RbCrOsO6 in P312
functional: DFT-r2SCAN
calculated Eg: 0.3 eV

SrYbSi4N7 in P63mc
functional: DFT-r2SCAN
electron occupation of the 2p subshell per nitrogen atom: 4.5
N 2p-band center vs. VBM (occupied states): -3.45 eV